* Ti(NH3)F* fragmentation step giving TiF* + NH3* on a TiN(100) slab with an N/Ti mixed termination: harmonic transition-state theory on optB88-vdW//rev-vdW-DF2 (remark: the same calculation in rev-vdW-DF2 missed its lab check on barriers; a lower minimum than the products' lies just after the saddle) base-10 logarithm of the per-site reverse rate constant in s⁻¹ at 300 °C and unit coverages 10.8